{"formula": "As3 La1 Li6", "sg": "#157", "case": "(10-10) surface plane", "xc": "r2SCAN", "γ_surf [J m⁻²]": 0.55}
{"formula": "Be2 C2 W1", "sg": "#164", "xc": "r2SCAN", "K0 [GPa]": 282}
{"formula": "Fe8 P1", "sg": "#194", "xc": "r2SCAN", "volume [Å³/atom]": 11.7}
{"formula": "Ba2 Sc2 Te5", "sg": "#63", "xc": "r2SCAN", "net spin moment [μ_B/atom]": 0.00}
{"formula": "Mg5 P2 Si1", "sg": "#166", "xc": "r2SCAN", "calculated direct gap Eg^dir [eV]": 1.49}
{"formula": "Ar1 Se2", "sg": "#4", "xc": "r2SCAN+rVV10", "formation enthalpy [eV atom⁻¹]": -0.02}
{"formula": "I2 O1 W1", "sg": "#148", "xc": "r2SCAN+rVV10", "ρ [g/cm³]": 6.65, "energy relative to competing phases [meV per atom]": 105, "energy of cohesion [eV atom⁻¹]": 4.36, "D(EF) [per eV per atom]": 0.29}
{"formula": "In5Si2", "sg": "P3m1", "xc": "r2SCAN", "volume [Å³/atom]": 25.3}
{"formula": "Cs2OsBr6", "sg": "I4/mmm", "xc": "r2SCAN+rVV10", "volume [Å³/atom]": 33.2}
{"formula": "As2 Se3", "sg": "#60", "xc": "r2SCAN", "ρ [g/cm³]": 3.94, "energy relative to competing phases [meV per atom]": 34, "energy of cohesion [eV atom⁻¹]": 2.77, "observed": "As2 Se3 (monoclinic, P21/c): density 4.85 g/cm³ (single crystal, 293 K); As2 Se3 (phase not stated): cohesive energy 2.93 eV per atom (heats of formation)"}
{"formula": "Ir1 Se6 Sn1 Te1", "sg": "#12", "xc": "r2SCAN+rVV10", "volume [Å³/atom]": 24.8}
{"formula": "BeO", "sg": "P42/mnm", "xc": "r2SCAN", "calculated bandgap [eV]": 8.09, "observed": "BeO (P63mc): band gap 10.59 eV (ground-state structure, not zinc-blende)"}
{"formula": "Cu1 Sb1 Ti1", "sg": "#216", "xc": "r2SCAN+rVV10", "net spin moment [μ_B/atom]": 0.00}
{"formula": "Fe1 Ir1 Y1", "sg": "#74", "xc": "r2SCAN", "formation enthalpy [eV atom⁻¹]": -0.59}
{"formula": "Mn1 S2 Sn1", "sg": "#31", "xc": "r2SCAN+rVV10", "ρ [g/cm³]": 4.29, "energy relative to competing phases [meV per atom]": 28, "energy of cohesion [eV atom⁻¹]": 4.05}
{"formula": "O2 Pb3", "sg": "#166", "xc": "r2SCAN+rVV10", "ρ [g/cm³]": 8.95, "energy relative to competing phases [meV per atom]": 281, "energy of cohesion [eV atom⁻¹]": 3.74, "D(EF) [per eV per atom]": 0.34}
{"formula": "HfTi2Ge3F18", "sg": "P-1", "xc": "r2SCAN", "calculated bandgap [eV]": 4.03}
{"formula": "Ge1 Ir3 O12 Rb2", "sg": "#166", "xc": "r2SCAN", "net magnetisation per magnetic atom with non-collinear spins allowed [μB]": 0.00}
{"formula": "Cu1 Fe1 O2", "sg": "#2", "xc": "r2SCAN+U", "formation enthalpy [eV atom⁻¹]": -1.08, "observed": "Cu1 Fe1 O2 (R-3m): formation enthalpy -127.3 kcal/mol (single crystal, 298 K)"}
{"formula": "Co1 Si2 Sn2", "sg": "#147", "xc": "r2SCAN", "formation enthalpy [eV atom⁻¹]": -0.14}
{"formula": "Co3 Se4", "sg": "#65", "xc": "r2SCAN", "net spin moment [μ_B/atom]": 0.00}
{"formula": "Ni1 Se1", "sg": "#12", "xc": "r2SCAN+rVV10", "formation enthalpy [eV atom⁻¹]": -0.17, "observed": "Ni1 Se1 (phase not stated): formation enthalpy -14.1 kcal/mol (298 K)"}
{"formula": "CsRbTe", "sg": "P-62m", "xc": "PBEsol", "volume [Å³/atom]": 47.0}
{"formula": "O3 Se2 Te2", "sg": "#19", "xc": "r2SCAN+rVV10", "calculated direct gap Eg^dir [eV]": 0.84}
{"formula": "ZnInSbTe", "sg": "R3m", "xc": "r2SCAN+rVV10", "ρ [g/cm³]": 5.67, "energy relative to competing phases [meV per atom]": 106, "energy of cohesion [eV atom⁻¹]": 2.67, "D(EF) [per eV per atom]": 0.02}
{"formula": "Ga2 S4 Ti1", "sg": "#164", "xc": "r2SCAN+rVV10", "volume [Å³/atom]": 20.3}
{"formula": "ZrB8", "sg": "C2/m", "xc": "r2SCAN", "volume [Å³/atom]": 8.3}
{"formula": "Ge1 Nb6 Ta2", "sg": "#148", "case": "(10-11) surface plane", "xc": "r2SCAN", "γ_surf [J m⁻²]": 2.10}
{"formula": "Cu1 Hf1 O3", "sg": "#4", "xc": "r2SCAN", "ρ [g/cm³]": 8.69, "energy of cohesion [eV atom⁻¹]": 6.30}
{"formula": "Ge2 Se7 W1", "sg": "#5", "xc": "r2SCAN+rVV10", "ρ [g/cm³]": 5.33, "energy relative to competing phases [meV per atom]": 53, "energy of cohesion [eV atom⁻¹]": 3.85}
{"formula": "Ca5 Cr3 O13", "sg": "#176", "case": "(11-22) surface plane", "xc": "r2SCAN", "γ_surf [J m⁻²]": 0.65}
{"formula": "Ga2 Se1", "sg": "#164", "xc": "r2SCAN+rVV10", "ρ [g/cm³]": 5.14, "energy relative to competing phases [meV per atom]": 79, "energy of cohesion [eV atom⁻¹]": 3.29, "D(EF) [per eV per atom]": 0.10, "observed": "Ga2 Se1 (phase not stated): density 5.02 g/cm³"}